Computed values

Q: What does DFT-r2SCAN give for MnPdBi [F-43m, No. 216]?
A: The net magnetic moment is 1.43 μB/atom.

Q: What does DFT-r2SCAN give for KMgZr2F11 [P1, No. 1]?
A: The net magnetic moment is 0.00 μB/atom.

Task: estimate the r2SCAN+rVV10 result for La2SnBr2 [R-3m, No. 166].
Answer: net magnetic moment 0.00 μB/atom

Task: estimate the DFT-r2SCAN result for NaGeAsO5 [C2/c, No. 15].
Answer: net magnetic moment 0.00 μB/atom

Task: estimate the DFT-r2SCAN result for RbLaRu2O7 [P4/mmm].
Answer: net magnetic moment 0.00 μB/atom

Task: estimate the DFT-r2SCAN result for Lu2OsO5 [C2/m, No. 12].
Answer: net magnetic moment 0.12 μB/atom

Task: estimate the DFT-r2SCAN result for V6RhSi [Pm-3, No. 200].
Answer: net magnetic moment 0.00 μB/atom

Q: What does DFT-PBE give for WCoP [Pnma, No. 62]?
A: The net magnetic moment is 0.00 μB/atom.